According to r2SCAN+rVV10, MoOCl4 adsorbed on Cl-terminated α-cristobalite SiO$_2$(101) (4.9 Cl/nm²) (slab cell with a surface area of 1.63 nm²) has a nearest-neighbor distance from the molecule's Mo to surface Cl of 3.31 Å and a net Bader charge of the adsorbed molecule of -0.02 e.